Simulation summary

mBEEF predicts that monoclinic VCsSe₂ (space group C2/c, No. 15) (ferromagnetic configuration) (remark: doubtful: the gap is so narrow that the bands may be crossed or inverted) has a computed band gap of 0.13 eV.

AK13 gives trigonal AlInN₂ (space group P3m1, No. 156) a computed band gap of 1.80 eV. As measured, Al0.5In0.5N (alloy, wurtzite, P63mc) has an optical gap of 2.56 eV (film, sputtered on sapphire, degenerate n-type 10^20-10^21 cm-3, Burstein-Moss shifted).

PBEsol gives tetragonal AgSr₅ (space group P4/mmm, No. 123) (+1% biaxial strain parallel to (100)) a computed band gap of 0.00 eV.

PBEsol predicts that triclinic Al₄PdAg₃Mg₂ (space group P1, No. 1) ([100] axis strained by +2.4%, remaining dimensions unchanged) has a computed band gap of 0.00 eV.

PBEsol+D3(BJ) gives monoclinic SnCdAs₂ (space group Cm, No. 8) a computed band gap of 0.00 eV. As measured, SnCdAs2 (chalcopyrite, I-42d) has a band gap of 0.26 eV.

HSE06 predicts that rhombohedral AlGa₃Co₄ (space group R3̄m, No. 166) has a computed band gap of 0.00 eV.

HSE06 predicts that orthorhombic Ga₂S₂Te (space group Immm, No. 71) has a computed band gap of 0.00 eV.

vdW-DF-cx gives monoclinic ZnNbI₄ (space group C2/m, No. 12) a computed band gap of 0.00 eV.

PBEsol gives Mn3Ni (space group P-4m2) a computed band gap of 0.00 eV.

HSE06 predicts that monoclinic Bi₂Al₄GaInSb₄ (space group Cm, No. 8) has a computed band gap of 0.61 eV.

r2SCAN gives Sc4RhCu2In (space group R-3m) (+4.5% shear strain between [0001] and [1-100]) a computed band gap of 0.00 eV.

PBE0 predicts that monoclinic Au₂CaGeS₂Se₂ (space group C2, No. 5) (-1.2% biaxial strain parallel to (100)) has a computed band gap of 2.62 eV.

HSEsol predicts that 2H-MoS₂ (space group P6₃/mmc, No. 194) (at p = 2 GPa) has a computed band gap of 1.28 eV.

HSE06 gives tetragonal SnCdNaKS₄ (space group I4̄, No. 82) (I4̄ configuration, 100% heteroatomic pairs) a computed band gap of 3.07 eV.

MS0 predicts that tetragonal PbRuLa (space group P4/nmm, No. 129) (keeping the LaRuGe lattice) has a computed band gap of 0.00 eV.

r2SCAN predicts that rhombohedral SnCrS₂ (space group R3̄m, No. 166) (parallel spin alignment) has a computed band gap of 0.00 eV.

HSE06 gives orthorhombic Al₄Se₄TeS (space group Pmm2, No. 25) (+1.5% biaxial strain parallel to (100)) a computed band gap of 3.22 eV.

HSE06 gives In4Ga3P3As4 (space group R3m) (at 3 GPa) a computed band gap of 0.96 eV.

PBEsol gives tetragonal Sc₅PSe₄ (space group I4/m, No. 87) (at p = 4 GPa) a computed band gap of 0.00 eV.

OFR2 predicts that orthorhombic CuCaO₂ (space group Cmmm, No. 65) (biaxially strained by +3% in the (010) plane, cell otherwise fixed) has a computed band gap of 0.00 eV. Measurements on unstrained CuCaO2 (P4/mmm) find a band gap of 1.5 eV.

r2SCAN gives rhombohedral Al₄Sc₂InN₇ (space group R3m, No. 160) a computed band gap of 1.98 eV.

HSE06 gives hexagonal AuBaP (space group P6̄m2, No. 187) (uniaxially strained by +1.5% along [0001]) a computed band gap of 0.00 eV.

HSE06 predicts that tetragonal NbTe₄ (space group P4/mcc, No. 124) (+1.5% biaxial strain parallel to (100)) has a computed band gap of 0.00 eV. Experiment gives unstrained NbTe4 (P4/mcc) a band gap of 0 eV (metallic, no gap).

HSE06 gives monoclinic Gd₂Si₂O₇ (space group C2/m, No. 12) a computed band gap of 6.30 eV.